InMe3 adsorbed on bare Si(100), with buckled dimers (p(2×2)), coverage 0.85 per nm², reacted: split into InCH3 (on Si) and 2 × CH3 (on Si), 2 In-C bonds opened; r2SCAN+rVV10 (remark: this method missed its lab check; other products may be lower); adsorption energy of the reacted state relative to the gas-phase molecule (negative if exothermic) -5.04 eV
bcc molybdenum (110) junction containing 7.1 carbon atoms per square nanometre at the interface, stacking from bottom to top, close-packed rows parallel; DFT-PBEsol (remark: the same calculation in r2SCAN missed its lab check; an idealized interface); lowest work of separation over all cuts 5.66 J/m²
perovskite SrTiO3 with 1 Ti replaced by Sn in a supercell of 8 formula units, unstressed; DFT-PBEsol (remark: not checked against measurements); energy of formation from the perovskites, 0.875 SrTiO3 + 0.125 SrSnO3 20.5 meV per formula unit
gaseous GaMe2(CH2SiMe3); PBE0-D3(BJ); dipole moment 0.26 D; E_HOMO -7.14 eV; calculated frontier orbital energy gap 6.62 eV; zero point energy 546.9 kJ mol⁻¹; standard molar entropy at 298 K 529 J/(mol K); ω of the strongest IR band (harmonic) 962 1/cm
Re2Al (#139), randomly distributed Al_Re substitutional defects, Re-site fraction 9%, overall site fraction 6.2/100; DFT-PBEsol; typical Al–Al nearest-neighbor distance 2.73 angstrom; typical distance d(Al–Re) to the closest Re atom 2.61 angstrom; typical Re–Re nearest-neighbor distance 2.60 angstrom
vacancy-compensated Sr-doped Pca2₁ HfO2, Sr on 6.25% of cation sites and vacancies on 3.12% of O sites, (111) film, in-plane biaxial strain -2%, a single quasi-random Hf30Sr2O62 configuration; r2SCAN+rVV10; average transverse effective charge Z*T of Sr 2.65 e; average transverse effective charge Z*T of Hf 5.14 e; average transverse effective charge Z*T of O -2.57 e
HfSiO4 (#141), Zn-for-Si substitution (ZnSi); DFT-HSE06; full width at half maximum of the emission band at room temperature for electron capture at charge -1 0.62 eV
unterminated a-InGaZnO4 slab, etch step Br2(g) → Br (on 1 In and 1 Zn) + Br (on 1 O) (Br2 breaking its Br-Br bond), A_cell = 1.16 nm²; r2SCAN+rVV10 (remark: not checked against measurements; one patch of a glass that a learned potential made); energy of adsorption before reaction (negative = favourable) -1.48 eV; product energy relative to the separated reactants -1.20 eV
α-quartz SiO2 (#154), Sn-H pair (Sn_Si–H_i), charge 0, spin 1/2, about C1 symmetry, nucleus: O with 2 Si at 1.62 Å, 3.4 Å from the atom with the most spin; PBEsol on HSE06 geometries; isotropic hyperfine parameter a for ¹⁷O -7.36 MHz; axial component of the ¹⁷O hyperfine tensor, (A∥ − A_iso)/2 -1.24 MHz; ¹⁷O quadrupole coupling constant -5.06 MHz; net spin within the atom's Voronoi cell 0.019 electrons
gas-phase dissociation BCl2(dmp)⁺ → BCl(dmp)⁺ + Cl, dmp: 3-dimethylaminopropyl; ωB97M-V//ωB97X-D3(BJ) (remark: not checked against measurements); energy change on dissociation at 0 K 0.86 eV
freestanding nanosheet of polar Pmn2_1-phase HfO2 with (110) faces and 5 cation layers, planes indexed using lattice constants 3.4, 5.1, 3.8 Å, after adsorption of 2 H2O on each face of the 47 Å² cell; one-shot HSE06 on r2SCAN+rVV10 orbitals and geometries (remark: not checked against measurements); excess energy over the bulk monoclinic (P21/c) polymorph and free H2O molecules at 0 K 244.7 meV per cation; relative energy of the parent bulk polymorph, referenced to bulk monoclinic P21/c 136.2 meV per cation
amorphous mixed oxide of indium, gallium and zinc in the atomic proportions 1:2:1, O atom (bonded to 1 In, 1 Ga and 1 Zn; 2.85 Å from the defect) at interstitial H (charge -1; as H on metal; nearest metals Ga at 1.7 Å, Zn at 1.7 Å, Ga at 2.5 Å, Zn at 2.7 Å and Ga at 3.0 Å); DFT-r2SCAN (remark: such values missed their lab check; a learned potential made the glass; usually not the lowest form at this charge; includes a lasting rearrangement of the glass); nuclear quadrupole coupling constant C_Q of ¹⁷O 5.93 MHz; EFG asymmetry parameter η 0.02
Ti-terminated C49 TiSi2(010) / 8 O atoms per nm² / Si2-terminated C49 TiSi2(010) junction, stacking from bottom to top, close-packed rows parallel; DFT-r2SCAN (remark: this method missed its lab check; an idealized interface; the parted faces rebuild; a lower structure may exist); lowest work of separation over all cuts 1.38 J/m²
4H-SiC(0001) with a monolayer of OH (one on each top Si site), intact adsorbed HfBr4, adsorption density 1.02 nm⁻²; r2SCAN on r2SCAN+rVV10 geometries (remark: an idealized termination); adsorbate-induced VL shift vs. the surface before adsorption 1.97 eV
amorphous mixed oxide of indium, gallium and zinc in the atomic proportions 1:1:2, O atom (bonded to 1 In and 2 Zn at 1.91 to 2.02 Å), undefected host, quenched structure no. 5; DFT-r2SCAN (remark: such values missed their lab check; a learned potential made the glass); nuclear quadrupole coupling constant C_Q of ¹⁷O 5.02 MHz; EFG asymmetry parameter η 0.41
[PbF2(H2O)] + F⁻ = [PbF3]⁻ + H2O in water; ωB97M-V/SMD//B3LYP-D4 with 12 explicit outer waters (remark: this method missed its lab check; the method's mean absolute error on like measurements is 1.8 log units); log10 K_assoc at T = 25 °C 1.2; standard reaction Gibbs energy at 25 °C -6.7 kJ mol⁻¹
gas-phase dissociation ZnCl2(SMe2)⁺ (in loosely held pieces) → ZnCl2 + Me2S⁺; ωB97M-V//ωB97X-D3(BJ) (remark: not checked against measurements); energy change on dissociation at 0 K 0.36 eV
BN/Ga2Se3 heterobilayer with polar α-In2Se3-type Ga2Se3, √7×√7 on √3×√3 cells, rotated by 11°, the polar layer strained to fit, the polar layer's dipole towards BN, which lies on its fourfold side; optB86b-vdW (remark: not checked against measurements); calculated band gap Eg 0.91 eV
reaction Ni(Me-amd)* → Ni* + Me-amd* on Al/Ni-terminated NiAl(110) precovered with 12.8 Al per nm², 0.94 nm² cell, Me-amd: N,N'-dimethylacetamidinate; rev-vdW-DF2 (remark: this method puts whole depositions too far uphill); surface reaction energy ΔE, each adsorbate in its own cell -0.36 eV
perovskite SrTiO3 supercell of 4 formula units with 2 O replaced by N and another 1 O removed, lowest-energy config. found, stress = 0, SG P1, pseudocubic a ≤ b ≤ c; DFT (LDA) (remark: the same calculation in PBEsol on the r2SCAN+rVV10 structure missed its lab check); a-axis high-frequency permittivity ε∞ 6.06; b-axis optical permittivity 6.53; optical-frequency dielectric constant for E ∥ c 6.28
anatase cell of 16 TiO2 units in which scandium replaces 2 of the titanium atoms and 1 oxygen atom is missing, most stable configuration found, fully relaxed cell; DFT (LDA) (remark: the same calculation in r2SCAN+rVV10 missed its lab check; the rutile cell can't hold a distortion that may lower it; these methods wrongly put other TiO2 phases below rutile); energy relative to rutile -18.2 meV per formula unit
In dangling-bond defect (two In–As back bonds, one In–O) in the interfacial region of HfO2 on In-terminated InAs(001), 0.3 Å into the InAs from interface 1, the upper cation-terminated (001) face of InAs against HfO2, total charge 0, reaction: In• + H2O → In-OH + H; HISS (remark: one path at one site in one model; the released atom ends up bonded, not free; an end point may not be fully relaxed; not checked against measurements); initial-state energy, EIS, with the lone neutral dangling bond and H2O in the gas phase as the energy zero -0.34 eV
O vacancy with added SH near the interface of amorphous Al2O3 on amorphous InGaZnO4, in the amorphous Al2O3, 0.6 Å away from interface 1; DFT-HSE06 (remark: one site in one model; a metastable level; the glass itself may hold the carrier; the passivant doesn't stay bonded at the defect; includes a wider rearrangement of the stack; this method missed its lab check); E(+2/+1) − EV, with EV of amorphous InGaZnO4 0.86 eV
wurtzite Al0.83Sc0.17N doped with 12.5% Gd on the cation sites, cell and ions relaxed to zero stress, single Al34Sc8Gd6N48 SQS cell; HSE06 on r2SCAN+rVV10 geometries (remark: this method missed its lab check; 4f levels left out); calculated band gap Eg (counting any defect levels) 4.29 eV
Rh (Fm-3m), interstitial P; LAK + defect scattering theory; residual resistivity per atomic percent in the dilute limit 3.53 μΩ cm per at.%
one F atom replacing one O atom in amorphous In-Ga oxide (In:Ga atomic ratio 1:5), site: O, original bonds: O–Ga 1.82 Å, O–Ga 1.85 Å, O–In 2.13 Å; DFT-HSE06 (remark: a learned potential made the glass; not checked against measurements; one site in one model); energy of reaction of ½F2 with the oxygen vacancy of charge 0 to give a filled site of charge +1 (Fermi level at the bottom of the conduction band, negative if energetically favourable) -3.91 eV; energy of reaction of ½F2 with the oxygen vacancy of charge +2 to give a filled site of charge +1 (Fermi level at the bottom of the conduction band, negative if energetically favourable) -5.79 eV
fluorinated β-Ga2O3(010) with 11.6 F/nm², reaction Ga(acnac)* + F* + Hacnac(g) → Ga(acnac)2* + HF(g) (acnac = 4-iminopent-2-en-2-olate) at a top Ga atom (originally bonded to 3 F and 2 O), 1.37 nm² slab cell; ωB97M-V//r2SCAN+rVV10 (remark: not checked against measurements; a state may be metastable; the surface is metastable, as it has a lower form); ΔE of ligand uptake -0.48 eV
Ru(0001) with one hcp-bound O atom per four top-layer Ru atoms (2×2 periodicity), O atom (bonded to C and Al, and to Ru of the surface) of intact adsorbed AlMe2(OiPr), adsorption density 0.99 nm⁻²; r2SCAN on r2SCAN+rVV10 geometries; initial-state Bader charge of O (no core hole) -1.27 e; final-state partial charge on O from Bader analysis, including the charge of the core hole -0.79 e; increase in the adsorbate's Bader electron population with the core hole (an overestimate of the charge transfer) 0.37
electron-induced heterolysis Ir(CO)(PF3) → Ir(CO)⁺ + PF3⁻ in the gas phase; r2SCAN-D4//ωB97X-D3(BJ) (remark: not checked against measurements); thermochemical threshold Eth(0 K) 10.85 eV
α-AlF3(01-12) at its fivefold site, reaction Al(acac)2* + F* + Sn(acac)2(g) → Al(acac)3* + SnF(acac)(g) at a top Al atom (originally bonded to 5 F), 1.92 nm² cell; RPBE//r2SCAN+rVV10 (remark: not checked against measurements; a state may be metastable); ΔE of ligand uptake 1.02 eV
the gas-phase dissociative electron attachment e⁻ + Sn(SiH3)4 → Sn(SiH3)3 + SiH3⁻; B2GP-PLYP-D3(BJ)//ωB97X-D3(BJ) (remark: not checked against measurements); thermochemical threshold Eth(0 K) 1.51 eV
h-BN (monolayer, freestanding) with C_B and an adjacent H adatom; DFT-HSE06 (remark: such sites, shapes and spins missed their lab check); d(H–B) to the nearest neighbour at q = -1 1.24 angstrom; Bader net charge on hydrogen in charge state -1 -0.66 e